DFT results

ωB97M-V//ωB97X-D3(BJ) run on gas-phase ion-pair formation e⁻ + Mo(EtCp)2H → Mo(EtCp)2⁺ + H⁻ + e⁻ (remark: not checked against measurements) finished: thermochemical threshold energy at 0 K = 7.53 eV
PBEsol run on Zr adatom on the Zr-terminated (10-10) surface of P6/mmm Zr4Al3, bulk-truncated surface, most stable termination (remark: the same calculation in r2SCAN missed its lab check on pure metals' adatoms; its lowest form is Zr on Al's site plus Al adatom) finished: migration barrier (along [001]) = 1.42 eV, activation energy of diffusion, formation plus migration (along [001], stoichiometric crystal at 300 °C) = 2.19 eV, migration barrier counted from the lowest metastable state on its path (along [001]) = 1.29 eV, migration barrier (across [001]) = 1.62 eV, activation energy of diffusion, formation plus migration (across [001], stoichiometric crystal at 300 °C) = 2.39 eV, migration barrier counted from the lowest metastable state on its path (across [001]) = 1.49 eV
r2SCAN run on In-Ga-Zn oxide (amorphous, 5:1:6 metal atomic ratio), O atom (bonded to 3 In and 1 Zn; 3.34 Å from the defect) at an O vacancy holding one H (charge +1; as H on metal; the missing O was bonded to 1 In, 1 Ga and 1 Zn; nearest metals Zn at 1.8 Å, Ga at 2.0 Å, In at 2.7 Å, Zn at 3.3 Å and Zn at 3.4 Å) (remark: not checked against measurements; a learned potential made the glass; without the cell's charged background, about 0.2 eV higher per unit of positive charge; with the core hole its sign may differ) finished: initial-state O 1s binding-energy shift (relative to its element's mean in the defect-free film) = 0.05 eV, initial-state O 1s binding-energy shift (relative to the same atom without the defect) = -0.03 eV
harmonic transition-state theory on rev-vdW-DF2 run on the reaction AlBr* + H* → Al* + HBr* on Al/Sc-terminated Al3Sc(111) (remark: this method missed its lab check on barriers; only an estimate, as no saddle converged) finished: log10 of the forward rate constant in s⁻¹ (200 °C, per site at unit coverages) = -4.5, log10 of the forward rate constant in s⁻¹ (300 °C, per site at unit coverages) = -1.2, log10 of the forward rate constant in s⁻¹ (400 °C, per site at unit coverages) = 1.2
r2SCAN run on zincblende AlAs, interstitial H, lowest formation energy configuration for each q (remark: not checked against measurements) finished: transition level above valence band (+1/-1) = 0.81 eV, pressure coefficient of the transition level's height above the valence band (+1/-1) = -31 meV/GPa, pressure coefficient of the transition level's depth below the conduction band (+1/-1) = 12 meV/GPa
ωB97M-V/SMD//B3LYP-D4 run on aqueous Si–Si hydrolysis of the silicon model cluster Si(SiH3)(OH)2–SiH3, model with 3 extra explicit waters, reacting directly in pure water without forming an adduct (remark: this method missed its lab check) finished: gas-phase electronic part of the Gibbs energy barrier at 25 °C = 60.7 kJ/mol, continuum solvation part of the Gibbs energy barrier at 25 °C = -25.8 kJ/mol, zero-point part of the Gibbs energy barrier at 25 °C = 6.6 kJ/mol, thermal enthalpy part of the Gibbs energy barrier at 25 °C = -3.6 kJ/mol, entropic (-TΔS) part of the Gibbs energy barrier at 25 °C = 49.0 kJ/mol
HSE06 run on sapphire (Al2O3), F replacing O, charge 0, spin 1/2, about C2 symmetry, nucleus: Al with 6 O at 1.82 to 1.99 Å, 2.76 Å from the atom with the most spin, mean of 2 alike (remark: this charge is never the stable one; the isotropic part lacks core polarization) finished: isotropic ²⁷Al hyperfine coupling a = 36.9 MHz, axial ²⁷Al hyperfine coupling b (A∥ = a + 2b) = 1.41 MHz
B2GP-PLYP-D3(BJ)//ωB97X-D3(BJ) run on gas-phase dissociative electron attachment e⁻ + SeMeBr → SeMe + Br⁻ (remark: not checked against measurements) finished: thermochemical threshold energy at 0 K = -1.11 eV
ωB97X-D3(BJ) run on gaseous MoO2(OEt)⁻, singlet, anion of: ethoxodioxomolybdenum finished: Hirshfeld charge on the Mo atom = 0.38 e, Hirshfeld charge on each lone O on the central Mo = -0.52 e, Hirshfeld charge on the ethoxo ligand = -0.35 e
optB86b-vdW on r2SCAN geometries run on HfN (Fm-3m), Ni in solid solution, rich limits from the elemental reference phases or the onset of spontaneous vacancy formation, neglecting secondary compound phases (remark: the same calculation in r2SCAN missed its lab check) finished: equilibrium activation energy of diffusion by Hf vacancies, from its most stable site (Hf-rich) = 5.94 eV, equilibrium activation energy of diffusion by N vacancies, from its most stable site (Hf-rich) = 3.03 eV, equilibrium activation energy of diffusion by Hf vacancies, from its most stable site (N-rich) = 2.87 eV, equilibrium activation energy of diffusion by N vacancies, from its most stable site (N-rich) = 6.59 eV
r2SCAN+rVV10 run on amorphous hydrogenated silicon with 10 at.% hydrogen content (simulated as H12Si108), reaction Si-Si + HF → Si-F + H-Si of one molecule with one Si-Si bond, at one 2.43 Å bond picked for a low product, with the attacked Si bonded to 4 Si, and the leaving Si to 4 Si at angles of 62°, 91° and 119° to the bond, before the molecule comes (remark: a learned potential made the glass) finished: Bader charge of the attacked Si = -0.12 e, Bader charge of the leaving Si = -0.11 e
r2SCAN + Landauer transport run on two-terminal structure with hcp Ru(0001) leads joined by a B1-phase HfN(001) film of 4 atomic planes, written from the bottom layer up, lattice-matched with 5:3:5 surface cells, strains up to 2.3%, close-packed rows misoriented by 14° at the lower interface and 14° at the upper (remark: this method missed its lab check on sharp joins of pure metals; an idealized interface) finished: specific resistance = 3.35 fΩ m², mean electron reflection probability = 85.1 %, Landauer conductance per area = 0.2537 ×10¹⁵ S/m²
HSE06 run on amorphous HfO2 on an amorphous In3GaZn2O8 substrate, O atom (bonded to 1 Ga at 1.90 Å, 1 Hf at 2.11 Å and 2 In at 2.22 to 2.29 Å; 2.4 Å from the defect's centre; 1.2 Å into the amorphous In3GaZn2O8 from the interface) at an O vacancy (charge 0; 1.6 Å into the amorphous In3GaZn2O8 from the interface) in a stack (remark: one small model of the interface) finished: intrinsic-atomic-orbital (IAO) charge of O (ground state) = -0.80 e
r2SCAN run on Rh (Fm-3m), self-supporting film (orientation (111), thickness 0.66 nm), 3 layers of atoms, upper face decorated with ordered oxygen adatoms at an areal density of 8 nm⁻² (remark: magnetic here, unlike the bulk, perhaps spuriously) finished: height of O above the film's highest atom = 1.16 Å, shortest distance from adsorbed O to Rh = 1.96 Å
transition-state theory on RPBE//r2SCAN+rVV10 run on α-cristobalite SiO2(101) with a single-silanol density of 4.9 × 10^14 cm⁻², etch step (*CH2)(*O)2SiF + H2O(g) → (*O)2SiF(OH) + *CH3 (H2O breaking the Si-C back bond; CH2 in place of one of the site's O neighbours), lateral cell area of 1.63 nm² (remark: r2SCAN+rVV10 missed its lab check on barriers) finished: log10 of the rate of crossing the barrier in s⁻¹ (from the gas at 1 Torr, per free site, 25 °C) = -40.3, log10 of the rate of crossing the barrier in s⁻¹ (from the gas at 1 Torr, per free site, 250 °C) = -22.2, log10 of the rate of crossing the barrier in s⁻¹ (from the gas at 1 Torr, per free site, 600 °C) = -12.5, log10 of the rate constant of crossing the barrier in s⁻¹ (from the adsorbed state, 25 °C) = -33.3, log10 of the rate constant of crossing the barrier in s⁻¹ (from the adsorbed state, 250 °C) = -13.8
RPBE-D3//r2SCAN+rVV10 run on CF2 adsorbed on hydroxylated hexagonal La2O3(0001) with 10.0 OH per nm², coverage 0.83 per nm², reacted: split into CO (with O from the surface, unbound) and 2 × F (on La), 2 C-F bonds opened (remark: not checked against measurements; one of several forms of this termination; the surface is metastable, as it has a lower form; other products may be lower) finished: reactive adsorption energy from the gas (negative if exothermic) = -4.41 eV